{"formula": "Ba2InReO6", "sg": "Fm-3m", "case": "Pd substituting for In, 1 in 4", "xc": "DFT-HSE06", "total magnetic moment per cell [μB]": 5, "max. atomic spin moment m_s [μB]": 1.147}
{"formula": "H4CoO2Br2", "sg": "#12", "case": "iodine at the bromine position, 1 out of 6", "xc": "DFT-r2SCAN", "total magnetic moment per cell [μB]": 9, "max. atomic spin moment m_s [μB]": 2.569}
{"formula": "cubic perovskite KNiF3", "case": "neutral vacant potassium site, cell size N_atoms = 40", "xc": "vdW-DF2", "remark": "doubtful", "total magnetic moment per cell [μB]": 0.002, "max. atomic spin moment m_s [μB]": 1.646}
{"formula": "TaMo2CrN2", "sg": "#99", "case": "niobium at the tantalum position, 1 out of 4", "xc": "DFT-HSE06", "remark": "doubtful: the k-mesh, or the interpolation on it, may be too coarse", "total magnetic moment per cell [μB]": 6.475}